Computed values

r²SCAN gives Mo2B on InAlP2(001) a γ_int of 0.60 J/m2.
r²SCAN predicts that a Zr contact to β-Ga2O3(100) has a γ_int of -5.55 J/m2.